Simulation summary

CaAgVO4 [Cmcm] by r2SCAN -> electronic contribution to the dielectric constant from r2SCAN 4.08
monoclinic TlSiH₂Br [P2₁/m] by r2SCAN -> electronic contribution to the dielectric constant from r2SCAN 4.30
tetragonal KNa₂BN₂ [I4/mmm] by r2SCAN -> electronic contribution to the dielectric constant from r2SCAN 3.00
InGaS2 [P-1] by r2SCAN -> electronic contribution to the dielectric constant from r2SCAN 7.52
rhombohedral BaTiO₃ by r2SCAN -> electronic contribution to the dielectric constant from r2SCAN 5.39 [experiment: BaTiO3 (P4mm): electronic permittivity 5.4]
tetragonal SrCa₃Br₄F₄ [P4mm] by r2SCAN -> electronic contribution to the dielectric constant from r2SCAN 3.14
rhombohedral ordered NaI₀.₅Br₀.₅ [R3̄m] by r2SCAN -> electronic contribution to the dielectric constant from r2SCAN 3.00
rhombohedral MgB₄O₇ [R3̄] by r2SCAN -> electronic contribution to the dielectric constant from r2SCAN 2.65